[r²SCAN] Ga5HO8 (P63mc, No. 186): main component V_zz of the EFG tensor at H = 3.73 ×10²¹ V/m², quadrupole asymmetry parameter for hydrogen = 0.00, unsigned quadrupole coupling constant (QCC) of H = 0.258 MHz, maximum hydrogen nuclear quadrupole resonance (NQR) frequency = 0.193 MHz
[r²SCAN] HfLiS4Sc (Imma, No. 74): V/N = 21.2 Å^3/atom
[r²SCAN+rVV10] AsF6LiSn (P3, No. 143): main component V_zz of the EFG tensor at As = -26.0 ×10²¹ V/m², quadrupole asymmetry parameter for arsenic = 0.00, unsigned quadrupole coupling constant (QCC) of As = 195 MHz, maximum arsenic nuclear quadrupole resonance (NQR) frequency = 97.7 MHz
[r²SCAN] Au3GaAl2 (P21/m): mean Bader atomic volume of gold = 25.1 Å³, mean Bader atomic volume of gallium = 14.0 Å³, mean Bader atomic volume of aluminum = 7.0 Å³
[HSE] Br6Cl2Na6Ni (Fm-3m, No. 225): size of the largest magnetic moment inside any nickel atomic sphere = 1.67 μ_B
[r²SCAN] BaC2Fe2 (I4/mmm, No. 139): worst-axis ρ_0λ = 41.4 ×10⁻¹⁶ Ω m²
[r²SCAN+rVV10] Pt2SbTe3 (P-3m1): DOS(E_F) = 0.32 per eV per atom
[r²SCAN+U] nickel hexafluorosilicate (R-3, No. 148): hole effective mass in the ab plane = 6.8 m_e, hole effective mass along c = 5.2 m_e
[r²SCAN+rVV10] AuS2Y (C2/c, No. 15): V/N = 24.4 Å^3/atom
[r²SCAN] CsF6H2Pu (C2/c, No. 15): E_above_hull = 63 meV per atom, cohesive energy = 4.32 eV/atom, D_calc = 5.20 g cm⁻³, formation energy with SOC = -2.921 eV/atom
[r²SCAN] ReV4 (R-3m, No. 166): worst-axis ρ_0λ = 8.26 ×10⁻¹⁶ Ω m²
[r²SCAN] Ca3CuGe3 (C2/m): average QTAIM charge of Ca = 1.36 e, average QTAIM charge of Cu = -0.39 e, average QTAIM charge of Ge = -1.23 e
[r²SCAN+U] Cl6Cs2KU (Fm-3m, No. 225): centroid of the occupied U 5f PDOS (E_VBM = 0) = -0.12 eV, chlorine 3p occupation number per atom = 5.6, centroid of the occupied Cl 3p PDOS (E_VBM = 0) = -4.21 eV
[r²SCAN+rVV10] AgI4K5 (I4/mmm, No. 139): E_f = -1.29 eV/atom
[r²SCAN] NSZr6 (R32, No. 155): unscreened intraband plasma energy = 1.63 eV, smallest eigenvalue of the unscreened plasma frequency tensor = 1.45 eV, ħω of the lowest plasmon = 17.62 eV, fraction of incident sunlight absorbed by an opaque specimen = 45 %, luminous transmittance of a 10 nm thick film = 24 %, hyperbolic bandwidth = 0.00 eV
[r²SCAN+rVV10] Br4InLa (R-3m, No. 166): E_f = -1.70 eV/atom